First-principles data

crystal & symmetry & system & theory & remark & result \\
\hline
Y2InP & R-3m & (11-20) surface, 7.7 Å film & WC & - & DOS near E$_{F}$ (about ±0.2 eV) 0.696 states/eV per atom \\
BiAlO$_{3}$ & - & (001)-oriented film, about 10 Å thick (on the ordered crystal's own axes), with Ga for the outermost Bi & mBEEF & - & electron affinity 3.47 eV \\
Pb$_{6}$CdTe$_{7}$ & I4/mmm, No. 139 & Ga$_{Pb}$ (site 2 of 3), 1 in 12 & DFT-HSE06 & doubtful: it includes the strain energy of another functional's geometry & energy of substitution 1.06 eV \\
TiCoNiZn & I$\bar{4}$m2, No. 119 & - & SevenNet-0 (machine-learned potential) & - & cell volume per atom 12.4 Å³ per atom \\